DFT results

| Crystal | Space group | Theory | Density of states within about 0.4 eV of the Fermi level [states/eV per atom] |
|---|---|---|---|
| Nb<sub>2</sub>C (niobium hemicarbide) | P-3m1, No. 164 | DFT-PBE | 0.501 |
| cubic zirconium(IV) carbide | - | DFT-PBE | 0.159 |
| D022 TaAl3 | I4/mmm | DFT-r2SCAN | 0.161 |
| Si2GeC | P-4m2 | DFT-r2SCAN | 0.120 |